## two-atom system of uncharged In and Os in free space, head-on approach along the lowest potential curve found, at the stated c.m. energy
scalar-relativistic CCSD(T) results
remark: not checked against measurements; lacks spin-orbit coupling, which matters here; less sure, as one determinant describes the pair poorly
distance of closest approach at 1 eV: 2.059 Å
distance of closest approach at 3 eV: 1.956 Å
distance of closest approach at 30 eV: 1.528 Å

## HF-assisted hydrolysis of the Si–N bond in the silicon nitride cluster model Si(NH₂)₂(OH)-NHSiH₃ in aqueous solution, 3 added explicit waters, c(etchant) = 1 mol/L, along the associative path
ωB97M-V/SMD//B3LYP-D4 results
remark: this method missed its lab check
electronic energy of the adduct (third intermediate) referenced to the infinitely separated reactants: -106.1 kJ mol⁻¹
ΔE_el(separated reactants → TS4, Si–N scission): -84.1 kJ mol⁻¹
electronic energy of the post-reaction complex with respect to the separated reactants: -158.4 kJ mol⁻¹

## AlN(0001) with 75% of the surface Al atoms bearing NH₂ and 25% bearing NH₃, butanal adsorbed, 1.00 nm² slab cell, gas phase at 10 Pa
transition-state theory on optB88-vdW//r2SCAN+rVV10 results
remark: not checked against measurements; a lower, reacted state exists; the polar slab has an unscreened field
common logarithm of the fraction of sites occupied by the intact molecule at equilibrium at 250 °C, disregarding reactions: -7.5

## two-atom system of uncharged Cr and Bi in free space, spin treatment: unrestricted, state: lowest found
scalar-relativistic r2SCAN results
remark: spin-contaminated, so the true ground state's may differ
N↑ − N↓ at 1.1 Å separation: 1
N↑ − N↓ at 1.2 Å separation: 3
N↑ − N↓ at 1.8 Å separation: 3
N↑ − N↓ at 2 Å separation: 3
N↑ − N↓ at 2.2 Å separation: 3
N↑ − N↓ at 2.4 Å separation: 3